Simulation summary

Formula, Space group, System, Theory, γ_surf [J/m^2]
Ti3NbFe8Sn4, Pm-3m, (210) surface, r2SCAN, 1.78